VTc4FeGe2 (P4/mmm, tetragonal) | DFT-PBE | volume: 13.8 Å³ per atom
PrRuC2 (Amm2) | PBEsol, at 300 K with vibrations | volume at 300 K with vibrations by PBEsol: 14.60 Å³ per atom
Cd3I5Br (Pmmn, orthorhombic) | DFT-HSE06 | theoretical band gap: 1.83 eV
Ca3SbAs (R-3) | r2SCAN+rVV10 | net moment: 0.00 μB per atom
ordered Ba0.5Ca0.5ZrO3 (R3, rhombohedral) | DFT (LDA) | energy of formation: -3.62 eV per atom
Nd3Te4 (I-43d, cubic) | r2SCAN+rVV10 (remark: 4f moments left out) | net moment: 0.00 μB per atom
Y4Ni2RuI2 (P-3m1, trigonal) | r2SCAN+rVV10 | spin polarisation of the current, negative for the minority spin: 0.0 % | root-mean-square Fermi velocity: 2.59 10⁵ m/s | lowest plasma frequency of any direction: 1.33 eV | resistivity times mean free path: 26.8 10⁻¹⁶ Ω m² | resistivity times mean free path, along the best axis: 20.9 10⁻¹⁶ Ω m² | resistivity times mean free path, along the worst axis: 62.3 10⁻¹⁶ Ω m²
Rb2S2 (P-62m, hexagonal) | r2SCAN+rVV10 | density: 2.88 g/cm³ | energy above competing phases: -33 meV/atom | cohesive energy: 3.06 eV/atom [measured: Rb2S2 (phase not stated): density = 2.79 g/cm³]